First-principles data

At the r2SCAN+rVV10 level, a boron substitutional on sulfur in galena (lead monosulfide) shows a Bader charge on B for defect charge state q = +3 of 1.14 e and a Bader charge on B for defect charge state q = -3 of -1.08 e.
At the r2SCAN level, B on O's site in wurtzite ZnO (P63mc) shows a Bader charge on B for defect charge state q = +5 of 2.41 e.